* Pb solute atom in the Σ9 (221)/[1-10] symmetric tilt GB of face-centred cubic Cu, one Cu atom replaced by solute per 0.77 nm² of GB, 2.2 Å from the boundary plane: r2SCAN (remark: this method missed its lab check) E_seg relative to a substitutional site in bulk Cu (negative if bound) -0.29 eV
* Zr at the Cu/TaN coincidence phase boundary, (111) plane of Cu against the Ta-terminated (0001) plane of WC-type TaN, Γ = 1/0.66 atoms/nm², 4:3 interface supercell, twisted by 30°, TaN lattice strained -0.6% and -0.6%: RPBE (remark: not checked against measurements; an idealized interface, with no sites tried inside the TaN) segregation energy at the most stable site, relative to a substitutional site in bulk Cu (negative = favorable segregation) -0.38 eV
* Zr at the Cu(111)/TiN(111) coincidence interface with N-terminated TiN, Γ = 1/0.66 atoms/nm², 4:3 interface supercell, twisted by 30°, TiN lattice strained -2.4% and -2.4%: RPBE (remark: not checked against measurements; an idealized interface, with no sites tried inside the TiN; the two sides sheared, so it depends on the coverage) segregation energy at the most stable site, relative to a substitutional site in bulk Cu (negative = favorable segregation) -2.78 eV
* Cl at the Cu(111)/bcc Ta(110) coincidence interface, 1 solute per 0.78 nm², 14:10 surface unit cell match, twist angle 10.2°, Ta strain 3.1% and -2.7%: RPBE (remark: not checked against measurements; an idealized interface, with no sites tried inside the Ta) segregation energy at the most stable site, relative to a substitutional site in bulk Cu (negative = favorable segregation) -1.00 eV